Zr9Mo4O3 (P63/mmc), Ta substituting for Zr (14-fold site), 1 in 18 | r2SCAN meta-GGA | density of states N(E) averaged over approximately E$_F$ ± 0.4 eV: 0.637 states/eV per atom
HfNb4WC4 (P-1) | HISS | density of states N(E) averaged over approximately E$_F$ ± 0.4 eV: 0.312 states/eV per atom
Al$_5$CuZr$_2$ (Pbam), Hf atom occupying a Zr lattice site (Hf$_{Zr}$), 1 in every 8 substituted | DFT-LDA | density of states N(E) averaged over approximately E$_F$ ± 0.4 eV: 0.274 states/eV per atom
cubic Yb$_4$As$_3$, Lu atom occupying an Yb lattice site (Lu$_{Yb}$), 1 in every 16 substituted | MS2 | density of states N(E) averaged over approximately E$_F$ ± 0.4 eV: 0.538 states/eV per atom
wurtsalt ZrZnN$_2$(11-20) slab, film thickness 9.8 Å | HISS | ionization energy: 5.2 eV
Ru$_2$TaTi (Cmmm), neutral Ru-site vacancy (V$_{Ru}$) (8-fold site), calculated in a cell of 24 atoms | HSE06 hybrid DFT | density of states N(E) averaged over approximately E$_F$ ± 0.4 eV: 0.389 states/eV per atom
Ge$_6$SiC (P1) | HSE06 hybrid DFT | density of states N(E) averaged over approximately E$_F$ ± 0.4 eV: 0.060 states/eV per atom
scheelite-type CaMoO4 (I41/a), S substituting for O, 1 in 16 | DFT (PBEsol) | substitution energy E$_{sub}$: 3.6 eV
Ge3Si13 (P1), neutral Si vacancy (site 2 of 7), 32-atom cell, Si-rich | WC (remark: doubtful: it includes the strain energy of another functional's geometry) | E$_f$: 3.0 eV
Sn$_3$Cu$_2$AuPd$_6$ (Pmmm), neutral Cu antisite on the Sn site (Cu$_{Sn}$) (next to 2 Au, 2 Cu and 8 Pd), calculated in a cell of 24 atoms | r2SCAN meta-GGA | density of states N(E) averaged over approximately E$_F$ ± 0.4 eV: 0.329 states/eV per atom
FeMnBaP$_2$ (I-4m2) | HSE06 hybrid DFT | density of states N(E) averaged over approximately E$_F$ ± 0.2 eV: 0.305 states/eV per atom | degree of spin polarisation around E$_F$: 54.26 % | maximum site-projected spin moment: 3.844 μ_B
Mg5Pd6Sn (P2/m), Au substituting for Pd (next to 7 Mg, 6 Pd and 1 Sn), 1 in 12 | MS-B86bl | density of states N(E) averaged over approximately E$_F$ ± 0.4 eV: 0.369 states/eV per atom
Al$_2$GaIn$_5$As$_8$ (Pm), neutral In-site vacancy (V$_{In}$) (site 1 of 5), supercell size: 32 atoms, reference: pure elements | r2SCAN meta-GGA (remark: doubtful) | E$_f$: 3.8 eV
Al$_5$Ni$_4$Ta(101) slab (P4/mmm), film thickness 11.2 Å | HISS+SOC (remark: doubtful: it includes the strain energy of another functional's geometry) | surface energy: 2.5 J/m^2
Pt2GeSi (Pmma), (100) surface, 7.3 Å film | DFT (PBEsol) | calculated energy band gap: 0.0 eV
Zn$_4$BeSe$_3$Te$_2$(100) slab (Imm2), film thickness 6.1 Å | MS-PBEl | calculated energy band gap: 1.7 eV
Al$_2$CaSe$_4$ (I422) | DFT (PBEsol) | G$_{VRH}$: 21.30 GPa | Hill-averaged Young's modulus: 53.83 GPa | elastic stiffness c11: 49.35 GPa | elastic stiffness c12: 30.27 GPa | elastic stiffness c13: 19.65 GPa
Ta2V (P4/mmm) | r2SCAN+D3(BJ)-ATM | density of states N(E) averaged over approximately E$_F$ ± 0.4 eV: 1.408 states/eV per atom
AlGaPd$_2$Mg$_4$(11-20) slab (P-6m2), film thickness 4.4 Å | BEEF-vdW | E$_{vac}$ − E$_F$: 4.0 eV
RbCl$_2$F (Cm), O atom occupying a F lattice site (O$_{F}$), 1 in every 9 substituted | HSE06 hybrid DFT (remark: doubtful) | calculated largest gap near E$_F$: 2.046 eV
Ir$_2$SrGe$_2$ (I4/mmm) | r2SCAN+SOC | formation energy from the elements: -0.7 eV per atom
ZnBa$_3$N$_2$O(110) slab (P4/mmm), film thickness 8.6 Å | HSE06 hybrid DFT | ionization energy: 2.8 eV
SnGe$_{14}$Si (P3m1), neutral Si antisite on the Sn site (Si$_{Sn}$), supercell size: 64 atoms, reference: pure elements | DFT (PBEsol) | E$_f$: -0.2 eV
SnMg$_2$O$_4$ (Pbam) | r2SCAN+D3(BJ)-ATM | formation energy from the elements: -2.5 eV per atom